Hf2GaN in R3m
functional: r2SCAN
a: 3.192 Å
c-axis length: 20.98 Å